Within r2SCAN+rVV10, a monoclinic P21/c Hf<sub>0.5</sub>Zr<sub>0.5</sub>O<sub>2</sub> (001) film sandwiched between short-circuited W(110) electrodes (8 cation planes thick, ordered alloy, clamped to the polar phase's lattice, twofold axis a along the polar phase's long axis, bcc W strained to fit the film, abrupt single-domain model, at the wider of its two interfaces) (remark: not checked against measurements; the film reconstructed here) is found to have an areal number density of film O to electrode W contacts of 12.6 per nm², a minimum O(film)–W(electrode) interatomic distance d<sub>min</sub> of 2.02 angstrom, a mean separation of film O and electrode W atoms in contact across the interface of 2.20 angstrom, an areal number density of film Hf to electrode W contacts of 13.9 per nm², a minimum Hf(film)–W(electrode) interatomic distance d<sub>min</sub> of 2.81 angstrom and a mean separation of film Hf and electrode W atoms in contact across the interface of 3.34 angstrom. an orthorhombic (Pca2_1) ZrO<sub>2</sub>(001) ferroelectric capacitor with N-terminated WN(0001) electrodes at zero bias (8 cation planes thick, NiAs-type WN strained to fit the film, abrupt single-domain model, polarization counted from cubic fluorite, at the interface that the polarization points away from) was studied in r2SCAN+rVV10 (remark: not checked against measurements; the electrode is strained by up to 6.8%; an electrode reconstructed), where its areal number density of film O to electrode W contacts equals 7.5 per nm², its minimum O(film)–W(electrode) interatomic distance d<sub>min</sub> equals 2.00 angstrom, its mean separation of film O and electrode W atoms in contact across the interface equals 2.00 angstrom, its areal number density of film Zr to electrode W contacts equals 11.3 per nm², its minimum Zr(film)–W(electrode) interatomic distance d<sub>min</sub> equals 3.22 angstrom and its mean separation of film Zr and electrode W atoms in contact across the interface equals 3.69 angstrom. Within r2SCAN+rVV10, a shorted capacitor of polar (Pca21) HfO2 (111) between W-ended WN(0001) electrodes (6 cation planes thick, NiAs-type WN strained to fit the film, abrupt single-domain model, polarization counted from cubic fluorite, at the interface that the polarization points toward) (remark: not checked against measurements; the electrode is strained by up to 5.0%) is found to have an areal number density of film O to electrode W contacts of 11.1 per nm², a minimum O(film)–W(electrode) interatomic distance d<sub>min</sub> of 2.04 angstrom, a mean separation of film O and electrode W atoms in contact across the interface of 2.18 angstrom, an areal number density of film Hf to electrode W contacts of 33.4 per nm², a minimum Hf(film)–W(electrode) interatomic distance d<sub>min</sub> of 2.89 angstrom and a mean separation of film Hf and electrode W atoms in contact across the interface of 3.36 angstrom. a shorted capacitor of polar (Pca21) Hf0.5Zr0.5O2 (111) between W-ended WN(0001) electrodes (6 cation planes thick, ordered alloy, NiAs-type WN strained to fit the film, abrupt single-domain model, polarization counted from cubic fluorite, at the interface that the polarization points away from) was studied in r2SCAN+rVV10 (remark: not checked against measurements), where its areal number density of film O to electrode W contacts equals 15.5 per nm², its minimum O(film)–W(electrode) interatomic distance d<sub>min</sub> equals 1.98 angstrom, its mean separation of film O and electrode W atoms in contact across the interface equals 2.20 angstrom, its areal number density of film Hf to electrode W contacts equals 15.5 per nm², its minimum Hf(film)–W(electrode) interatomic distance d<sub>min</sub> equals 2.99 angstrom and its mean separation of film Hf and electrode W atoms in contact across the interface equals 3.39 angstrom. Within r2SCAN+rVV10, a short-circuited W(110)/HfO<sub>2</sub>(100)/W(110) capacitor with a tetragonal (P42/nmc) film (8 cation planes thick, clamped to the polar phase's lattice, pseudocubic indices, fourfold axis in the plane along the polar phase's long axis, bcc W strained to fit the film, abrupt single-domain model, at the narrower of its two interfaces) (remark: not checked against measurements) is found to have an areal number density of film O to electrode W contacts of 16.6 per nm², a minimum O(film)–W(electrode) interatomic distance d<sub>min</sub> of 2.08 angstrom, a mean separation of film O and electrode W atoms in contact across the interface of 2.17 angstrom, an areal number density of film Hf to electrode W contacts of 30.6 per nm², a minimum Hf(film)–W(electrode) interatomic distance d<sub>min</sub> of 2.87 angstrom and a mean separation of film Hf and electrode W atoms in contact across the interface of 3.36 angstrom.